{"compound": "MoGeSi", "space_group": "I4mm", "method": "DFT (PBEsol)", "N(E) within ~0.2 eV of EF [states/eV per atom]": 0.125, "modulus of rigidity (Hill average) [GPa]": 167.6, "modulus of elasticity (Hill average) [GPa]": 392.5, "elastic stiffness coefficient c11 [GPa]": 378.1, "elastic stiffness coefficient c12 [GPa]": 113.8, "elastic stiffness coefficient c13 [GPa]": 93.66}
{"compound": "MoP2", "space_group": "Cmc21", "method": "DFT (PBEsol)", "N(E) within ~0.2 eV of EF [states/eV per atom]": 0.174}
{"compound": "1T-TiSe2", "space_group": "P-3m1", "system": "sheet, N = 3 layers", "method": "PBE+D3(BJ)", "N(E) within ~0.2 eV of EF [states/eV per atom]": 0.294}
{"compound": "ZrTi3N4", "space_group": "C2/m", "method": "DFT (PBE)", "N(E) within ~0.2 eV of EF [states/eV per atom]": 0.405}
{"compound": "B20 NiSi", "space_group": "P213", "method": "DFT-LDA", "N(E) within ~0.2 eV of EF [states/eV per atom]": 0.331}
{"compound": "ZrTaN2", "space_group": "C2/m", "method": "DFT (PBEsol)", "N(E) within ~0.2 eV of EF [states/eV per atom]": 0.323}
{"compound": "TiZrCN", "space_group": "P4/mmm", "method": "DFT-LDA", "N(E) within ~0.2 eV of EF [states/eV per atom]": 0.333, "Fermi velocity averaged over the Fermi surface [10⁵ m/s]": 6.052}
{"compound": "Ag3In", "system": "(111) film, about 10 Å thick", "method": "PBE+D3(BJ)", "N(E) within ~0.2 eV of EF [states/eV per atom]": 0.418}
{"compound": "CrPAs", "space_group": "C2/m", "method": "DFT (PBE)", "N(E) within ~0.2 eV of EF [states/eV per atom]": 0.255}
{"compound": "CrB-type NbB", "space_group": "Cmcm", "system": "(001) face, thickness t = 9.5 Å", "method": "r2SCAN meta-GGA", "N(E) within ~0.2 eV of EF [states/eV per atom]": 0.265}
{"compound": "TaNbAsP", "space_group": "Imm2", "system": "(010) face, thickness t = 5.1 Å", "method": "DFT (PBEsol)", "N(E) within ~0.2 eV of EF [states/eV per atom]": 0.928}
{"compound": "Cu2Sb-type Fe2As", "system": "(100) face, thickness t = 5.5 Å", "method": "DFT (PBE)", "N(E) within ~0.2 eV of EF [states/eV per atom]": 0.807, "spin polarisation near the Fermi level [%]": -15.05, "largest on-site spin moment [μ_B]": 2.584}